Simulation summary

## cubic ordered GaAs0.875P0.125 (space group F-43m, cubic)
r2SCAN results
vibrational Helmholtz energy A_vib at 50 K: 35 meV per atom
vibrational Helmholtz energy A_vib at 100 K: 31 meV per atom
vibrational Helmholtz energy A_vib at 200 K: 14 meV per atom
vibrational Helmholtz energy A_vib at 298 K: -13 meV per atom
vibrational Helmholtz energy A_vib at 600 K: -140 meV per atom
vibrational Helmholtz energy A_vib at 1000 K: -368 meV per atom